DFT results

monoclinic hafnia in P21/c, lanthanum at the hafnium position next to a hydrogen interstitial (La_Hf–H_i), charge state +1, total spin 1/2, approximate point group C1
functional: HSE06
total hydrogen spin population: 0.00 electrons
total hafnium spin population: -0.03 electrons
total lanthanum spin population: 0.02 electrons
total oxygen spin population: 1.00 electrons